Computed values

- CdZnSe2 [Cm], interstitial H: DD-RSH-CAM transition level above valence band (+1/-1) 1.89 eV, transition level below conduction band (+1/-1) 0.50 eV
- Sr2AlNbO6 [Fm-3m], Nb vacancy: DD-RSH-CAM transition level above valence band (-1/-2) 2.54 eV, transition level below conduction band (-1/-2) 3.19 eV, transition level above valence band (-2/-5) 2.66 eV, transition level below conduction band (-2/-5) 3.06 eV
- Sr2YSbO6 [P21/c], Si on Sb's site: r2SCAN with HSE06 band edges (remark: further charges may be stable) transition level above valence band (0/-1) 1.65 eV, transition level below conduction band (0/-1) 4.12 eV
- InSbS [C2/m], point defect H_i: r2SCAN+rVV10 with HSE06 band edges transition level above valence band (+1/-1) 0.80 eV, transition level below conduction band (+1/-1) 0.61 eV